Calculated properties

1. gold (Au) (Fm-3m), in shear on (001) along [100], other stresses relaxed: r²SCAN smallest gold–gold separation at maximum stress between atoms that were neighbours at zero strain 2.87 angstrom, longest Au–Au bond length at peak stress (bonds as defined in the unstrained crystal) 3.04 angstrom